Simulation summary

According to HSE06, a film with its surfaces parallel to the (010) planes of SnAg₂Se₃ (~13 Å thick ({110} of the parent cubic lattice), outermost Se replaced by Te) (remark: doubtful) has an electron affinity of 4.74 eV. Experimentally, AgCl (Fm-3m) has an electron affinity of 3 eV. According to rev-vdW-DF2, the (11-20) surface of AgCl (R3m) (4.2 Å film) has an electron affinity of 4.26 eV. According to rVV10, an ultrathin sheet of monoclinic InYI₆ (C2, monoclinic) (layer count 2) has an electron affinity of 5.03 eV. According to r2SCAN+D3(BJ)-ATM, the neutral Te vacancy (VTe) (site 2 of 4) in a sheet of Mo₃WSe₄Te₄ (72 atoms per supercell) (remark: doubtful) has an electron affinity of 4.60 eV.